DFT results

β-HfNi₃ (P6₃/mmc, hexagonal) / r2SCAN meta-GGA / Fermi-level density of states g(EF) in the presence of SOC: 0.23 per eV per atom / cohesive energy with SOC: 5.44 eV atom⁻¹